With DFT-HSE06, we obtain for the (10-10) surface of Fr2ThI6 (P-3m1) (7.3 Å film) an E$_{surf}$ of 0.05 J m-2. Calculations on Ta$_{5}$W$_{4}$Zn(101) (P4/mmm, #123) (12.7 Å thick film) with r2SCAN+SOC (remark: doubtful: it includes the strain energy of another functional's geometry) yield an E$_{surf}$ of 3.42 J m-2. With r2SCAN+SOC, we obtain for the (11-20) surface of Cd2HgSSe2 (P3m1) (10.6 Å film) (remark: doubtful: it includes the strain energy of another functional's geometry) an E$_{surf}$ of 0.32 J m-2. With DFT-PBEsol, we obtain for RbVBr$_{3}$(10-10) (P6$_{3}$/mmc, #194) (6.3 Å thick film) an E$_{surf}$ of 0.09 J m-2. With DFT-HSE06, we obtain for the (10-10) surface of Ni2Zn2Ge (P-3m1) (13.6 Å film) (remark: doubtful: it includes the strain energy of another functional's geometry) an E$_{surf}$ of 1.56 J m-2. With r2SCAN+D3(BJ)-ATM, we obtain for CsTlCu$_{2}$Cl$_{4}$(100) (I222, #23) (7.4 Å thick film) (remark: doubtful: it includes the strain energy of another functional's geometry) an E$_{surf}$ of 0.17 J m-2. With DFT-r2SCAN, we obtain for La$_{3}$In$_{2}$Ge(10-10) (P-3m1, #164) (18.6 Å thick film) an E$_{surf}$ of 0.87 J m-2. Calculations on the (010) surface of InTeS (Cmcm) (13.8 Å film) with DFT-r2SCAN (remark: doubtful: it includes the strain energy of another functional's geometry) yield an E$_{surf}$ of 0.55 J m-2. Calculations on Zr$_{2}$TaSi$_{2}$(100) (P4/mbm, #127) (10.2 Å thick film) with r2SCAN+SOC (remark: doubtful: it includes the strain energy of another functional's geometry) yield an E$_{surf}$ of 2.70 J m-2. With SG4, we obtain for CsRbH$_{2}$Cl$_{4}$(100) (I422, #97) (3.6 Å thick film) (remark: doubtful: it includes the strain energy of another functional's geometry) an E$_{surf}$ of 0.09 J m-2. With DFT-PBEsol, we obtain for Y$_{2}$Ni$_{3}$Cu(10-10) (P6$_{3}$/mmc, #194) (13.2 Å thick film) an E$_{surf}$ of 1.52 J m-2. Calculations on the (001) surface of Hf2Ni3Cu4 (C2/m) (12.0 Å film) with SG4 (remark: doubtful: it includes the strain energy of another functional's geometry) yield an E$_{surf}$ of 1.90 J m-2. With r2SCAN+D3(BJ)-ATM, we obtain for SnZrBr$_{6}$(11-20) (R-3, #148) (10.2 Å thick film) an E$_{surf}$ of 0.23 J m-2. With DFT-HSE06, we obtain for BaPd$_{2}$SnSb(100) (P4/nmm, #129) (4.7 Å thick film) (remark: doubtful: it includes the strain energy of another functional's geometry) an E$_{surf}$ of 0.69 J m-2. With DFT-r2SCAN, we obtain for TiV$_{2}$Mo(110) (Fm-3m, #225) (8.6 Å thick film) an E$_{surf}$ of 2.41 J m-2. Calculations on Zr$_{4}$NiGe(100) (I422, #97) (13.0 Å thick film) with PET-OMat-S (machine-learned potential) yield an E$_{surf}$ of 1.78 J m-2. Calculations on CaRu$_{2}$O$_{6}$(11-20) (P-31m, #162) (10.4 Å thick film) with DFT-HSE06 (remark: doubtful: it includes the strain energy of another functional's geometry) yield an E$_{surf}$ of 0.28 J m-2. With EAM (force field), we obtain for NiAl$_{6}$(0001) (R-3, #148) (11.2 Å thick film) an E$_{surf}$ of 1.05 J m-2. With N12, we obtain for the (010) surface of NbVO5 (P21/m) (5.5 Å film) (remark: doubtful: it includes the strain energy of another functional's geometry) an E$_{surf}$ of 0.42 J m-2. With PET-MAD-S 1.6 (machine-learned potential), we obtain for the (100) surface of Ta2WTiC4 (I-4m2) (11.0 Å film) an E$_{surf}$ of 1.34 J m-2. Calculations on BaCaPb(101) (P4/nmm, #129) (8.9 Å thick film) with r2SCAN+rVV10 (remark: doubtful: it includes the strain energy of another functional's geometry) yield an E$_{surf}$ of 0.90 J m-2. With PET-OMAD-S (machine-learned potential), we obtain for the (001) surface of V3W (Cmcm) (8.5 Å film) an E$_{surf}$ of 2.76 J m-2. Calculations on ordered CdS$_{0.4}$Te$_{0.6}$(100) (Imm2, #44) (8.8 Å thick film) with r2SCAN+SOC (remark: doubtful: it includes the strain energy of another functional's geometry) yield an E$_{surf}$ of 0.29 J m-2. Calculations on In$_{3}$Se$_{2}$S$_{2}$(010) (C2/m, #12) (7.7 Å thick film) with r2SCAN+D3(BJ)-ATM yield an E$_{surf}$ of 0.38 J m-2. Calculations on the (100) surface of Cu2GaAsSe4 (I-42m) (14.2 Å film) with DFT-HSE06 (remark: doubtful: it includes the strain energy of another functional's geometry) yield an E$_{surf}$ of 0.43 J m-2. Calculations on ordered Rb$_{0.5}$Li$_{0.5}$Cl(100) (Cmcm, #63) (4.1 Å thick film) with HSEsol (remark: doubtful: it includes the strain energy of another functional's geometry) yield an E$_{surf}$ of 0.21 J m-2. Calculations on CaPtZnAl$_{2}$(100) (I4mm, #107) (8.2 Å thick film) with DFT-r2SCAN yield an E$_{surf}$ of 1.22 J m-2. Calculations on Ti$_{5}$PdSb$_{2}$(101) (I4/mcm, #140) (11.5 Å thick film) with SevenNet-l3i5 (machine-learned potential) yield an E$_{surf}$ of 1.17 J m-2. Calculations on Nb$_{3}$Ge$_{2}$(100) (P4/mbm, #127) (10.2 Å thick film) with r2SCAN+D3(BJ) yield an E$_{surf}$ of 2.64 J m-2. Calculations on the (110) surface of BaPt2Sb2 (C2/m) (4.8 Å film) with vdW-DF2 (remark: doubtful: it includes the strain energy of another functional's geometry) yield an E$_{surf}$ of 0.31 J m-2. With DFT-HSE06, we obtain for Au$_{3}$Cu$_{7}$(100) (C2/m, #12) (19.9 Å thick film) (remark: doubtful: it includes the strain energy of another functional's geometry) an E$_{surf}$ of 1.25 J m-2. With DFT-PBEsol, we obtain for CdHg$_{4}$ZnS$_{6}$(010) (Cm, #8) (18.4 Å thick film) an E$_{surf}$ of 0.25 J m-2.